- PtCaO3 [R-3, no. 148]: r2SCAN average Ca Bader charge 1.59 e, average Pt Bader charge 1.58 e, average O Bader charge -1.06 e
- Y3Ag4Zn2 [Amm2]: r2SCAN elastic stiffness constant C11 87.7 GPa, elastic stiffness constant C12 73.3 GPa, elastic stiffness constant C13 73.6 GPa, elastic stiffness constant C22 107 GPa, elastic stiffness constant C23 59.0 GPa, elastic stiffness constant C33 110 GPa
- Cu2Pt9Ni [P4/mmm, no. 123]: r2SCAN calculated Eg (with SOC) 0.00 eV
- gadolinium tantalate [I41/a, no. 88]: r2SCAN 2p orbital population per O atom (occupied states) 4.9, occupied O 2p band center relative to the valence band maximum -2.10 eV
- La4MgFe [Immm]: r2SCAN 5d orbital population per La atom (occupied states) 2.5, occupied La 5d band center relative to the Fermi level -1.16 eV, 4f orbital population per La atom (occupied states) 0.1, occupied La 4f band center relative to the Fermi level -0.89 eV, 3d orbital population per Fe atom (occupied states) 6.7, occupied Fe 3d band center relative to the Fermi level -2.29 eV
- AlZnCa6 [I4/mmm, no. 139]: r2SCAN real part ε1 of the complex permittivity for 633 nm light -9.2, imaginary relative permittivity (2nk) at 633 nm 5.3
- cubic Laves phase Mn2Dy: r2SCAN average Dy Bader charge 1.25 e, average Mn Bader charge -0.62 e
- RhSiTe3 [R-3, no. 148]: r2SCAN+rVV10 atomic volume 26.5 Å^3/atom